Within RPBE//rev-vdW-DF2, cleavage of chlorine from surface-bound Al(CH3)3Cl, with Al(CH3)3 and Cl both staying adsorbed, on Ni2Al3(10-11) terminated by aluminum (remark: this method puts whole depositions too far uphill) is found to have a reaction energy relative to isolated adsorbed species, without coadsorbate interactions of -0.20 eV.
Mo(CH3C(CH2)(CH3)N)((CH3)3CN) adsorbed on Mo/Si-terminated tetragonal MoSi2(110) was studied in rev-vdW-DF2, where its longest C–N bond in the adsorbed species equals 1.48 Å.
Within TASK on r2SCAN geometries, rutile GeO2 (P42/mnm) doped with Hf on 2.08% of the Ge sites (7.5×10²⁰ cm⁻³) (periodic charge-neutral doping, pristine r2SCAN lattice constants, SOC not included) (remark: not checked against measurements) is found to have a number of itinerant carriers in the host bands per dopant of 0.00.
Within RPBE + transition-state theory with a kT/h prefactor, a Si dangling bond (backed by three O) near the interface of SiO2 on Si0.5Ge0.5(001) strained to Si (3.6 Å into the amorphous SiO2 from interface 2, total charge 0, reaction: Si-H + HCl → Si-Cl + H2) (remark: one path at one site in one model; the products have a lower arrangement; not checked against measurements) is found to have a zero-point-corrected log10 of the reverse reaction rate in s⁻¹ at 125 °C of -10.4 and a zero-point-corrected log10 of the reverse reaction rate in s⁻¹ at 400 °C of -0.7.
Within PBEsol ΔSCF on r2SCAN+rVV10 geometries, an F atom (bonded to Si of the surface; one of 3 alike) of reacted NF3 (split into N (on Si) and 3 × F (on Si)) on F-covered Si(100)-p(2×1) with all dimers doubly occupied (one F per dimer Si) (θ = 0.85 nm⁻²) (remark: not checked against measurements; other products may be lower) is found to have an EB(F 1s) − EB(F 1s, F bonded to N in NF3 gas) of -1.80 eV.
Within DLPNO-CCSD(T)/CBS//B3LYP-D4 plus ωB97M-V/SMD solvation, HF2⁻-induced splitting of SiH2(GeH3)-GeH3 (SiGe model cluster) at its Si–Ge bond under aqueous conditions (1 additional explicit water molecule(s), etchant 1 mol/L, associative pathway) (remark: this method missed its lab check; with so few waters the separated reactants lie too high, so the etchant seems too reactive) is found to have a Gibbs free energy of the reactant complex relative to the separated reactants at 25 °C of 33.3 kJ mol⁻¹, a Gibbs free energy change at 25 °C from the separated reactants to transition state 1 (Si-F bond-forming step) of 74.8 kJ mol⁻¹, a G(adduct intermediate) − G(separated reactants) at 25 °C of 56.8 kJ mol⁻¹, a Gibbs free energy of TS2 (Si–Ge bond cleavage with 2 H transfers) relative to the separated reactants at 25 °C of 106.2 kJ mol⁻¹ and a product-complex free energy at 25 °C, referenced to the free reactants of -48.5 kJ mol⁻¹.
Within rev-vdW-DF2, Si/Ti-terminated Ti5Si3(0001) bearing a Cp adlayer (supercell area of 1.44 nm²) (remark: the surface itself rearranges; the program warned about an electronic state) is found to have a work function for an areal density of 2.8 adsorbates per nm² of 3.82 eV and a mean Bader charge per adsorbate at 2.8 per nm² of -0.70 e.
an interstitial O2 molecule in amorphous In-Ga-Zn oxide (In:Ga:Zn = 1:2:1) was studied in r2SCAN (remark: a learned potential made the glass; not checked against measurements; it may sooner change its charge at most sites; a lower hop is often missed; one hop doesn't show how mobile it is; the sites that gave a value needn't be typical), where its standard deviation across sites next to voids of the minimum single-jump diffusion barrier of O2 (q = 0) equals 0.93 eV.
Within r2SCAN+rVV10//rev-vdW-DF2, H2O* → OH* + H* on Ru(0001) already carrying 2.0 × 10¹⁴ CH2CHCHCH2/cm² (supercell area of 1.02 nm²) (remark: the same calculation in rev-vdW-DF2 missed its lab check on clean surfaces' barriers; any barrier to entering the layer is left out) is found to have a transition-state energy referenced to the vapor-phase reactant of 0.09 eV.
Within r2SCAN, an O atom (bonded to 3 In; 2.87 Å from the defect) at an O vacancy holding two H (charge 0; as two H on metals; the missing O was bonded to 1 In and 2 Ga; nearest metals Ga at 2.0 Å, Ga at 2.2 Å, In at 2.7 Å, In at 3.4 Å and In at 3.6 Å) in amorphous indium gallium zinc oxide with an atomic ratio of In:Ga:Zn = 3:1:1 (remark: not checked against measurements; a learned potential made the glass; with the core hole its sign may differ) is found to have an O 1s binding energy shift without final-state effects, relative to the O average in the defect-free film of -0.38 eV and a ΔEB(O 1s, initial state) with respect to the same site in the defect-free cell of -0.18 eV.
Within RPBE//rev-vdW-DF2, HCO on Ir(111) in the presence of preadsorbed EtCp (1.2 ligands/nm²) (supercell area of 1.61 nm²) (remark: the same calculation in rev-vdW-DF2 missed its lab check on clean surfaces; the clean surface's cell may differ in width) is found to have a change in adsorption energy relative to the clean surface (positive = weaker binding) of 0.21 eV.
C_O–Li_Ga in beta-gallium oxide (space group C2/m, #12) (charge +2, at a 6-fold site of Ga, 3-fold site of O and a 4-fold site of O, C1 symmetry, local vibrational mode: the 3rd highest of 3) was studied in r2SCAN (remark: the structure may be metastable in r2SCAN; may lie within the host's longitudinal optical band), where its fraction of the mode's kinetic energy on one O atom 1.28 Å from the defect C atom equals 0.46, its fraction of the mode's kinetic energy on one O atom 1.30 Å from the defect C atom equals 0.28 and its fraction of the mode's kinetic energy localized on the defect's C atom equals 0.15.
W on Al's site in wurtzite AlN (space group P63mc) (net spin 3 μB at charge 0 and 4 μB at charge -1) was studied in r2SCAN (remark: the spin is unsure; such energies were too low in their lab check), where its vertical PL energy, conduction band electron captured by the defect at q = 0 equals 0.18 eV, its optical ionization energy (vertical) for electron detrapping from charge -1 equals 1.82 eV, its vertical emission energy for radiative capture of a hole by the defect in charge state -1 equals 3.08 eV and its vertical photoionisation energy for hole release from charge state 0 equals 4.73 eV.
He trapped at a vacancy in Pt (space group Fm-3m) was studied in r2SCAN (remark: not checked against measurements; run without spin, though r2SCAN would give the crystal moments), where its log10 of the vacancy concentration per host atom required to trap 50% of the He at 100 °C equals -50.6, its log10 of the vacancy concentration per host atom required to trap 50% of the He at 400 °C equals -27.7 and its log10 of the vacancy concentration per host atom required to trap 50% of the He at 800 °C equals -17.2.
heavily zinc-doped AlAs (F-43m, 1.4×10²¹ dopant atoms/cm³ on 6.25% of the aluminum sites) (periodic charge-neutral doping, pristine r2SCAN lattice constants, SOC not included) was studied in TASK on r2SCAN geometries (remark: the same calculation in HSE06 missed its lab check), where its computed Eg(charged) − Eg(neutral) for the undoped host with as many holes in jellium equals 0.056 eV, its optical effective mass of the undoped host with the same number of holes in a jellium background equals 0.579 m0 and its unscreened intraband plasma energy ħω_p of the undoped host cell charged with an equal number of holes in jellium equals 1.80 eV.
initially bare rutile GeO2(110), after replacing 0.9 O per nm² by S (1.07 nm² supercell) was studied in rev-vdW-DF2//r2SCAN+rVV10 (remark: sensitive to the slab's thickness), where its E_vac(modified) − E_vac(unmodified), each relative to the potential deep in the slab equals -0.03 eV.